Calculated properties

tetragonal CaC₄S₄ (space group I4₁/amd, tetragonal)
functional: r²SCAN+D3(BJ)
remark: without LO-TO splitting
top zone-centre optical mode: 2191 cm^-1

rhombohedral Al₅Ga₂As₇ (space group R3m, rhombohedral)
functional: PET-OMat-S+D3(BJ) (machine-learned potential)
remark: without LO-TO splitting
top zone-centre optical mode: 387 cm^-1

trigonal PbGe₃C₂ (space group P3m1, trigonal), at 5 GPa
functional: LDA
remark: without LO-TO splitting
top zone-centre optical mode: 693 cm^-1

tetragonal GaCuMg₂Se₄ (space group I-42m, tetragonal), uniaxial [110] strain of +2.4%, laterally clamped
functional: PBEsol
remark: without LO-TO splitting
top zone-centre optical mode: 290 cm^-1

YScZn2Ga2 (space group P-3m1)
functional: PBEsol
remark: without LO-TO splitting
top zone-centre optical mode: 239 cm^-1

TiP-type molybdenum monocarbide, lattice fixed to that of MoN
functional: PET-OMat-S (machine-learned potential)
remark: without LO-TO splitting
top zone-centre optical mode: 738 cm^-1

orthorhombic Ni₃Ba₂S₅ (space group Cmmm, orthorhombic)
functional: r2SCAN
remark: without LO-TO splitting
top zone-centre optical mode: 377 cm^-1

MgIrAgAl (space group F-43m)
functional: HSE06
remark: without LO-TO splitting
top zone-centre optical mode: 310 cm^-1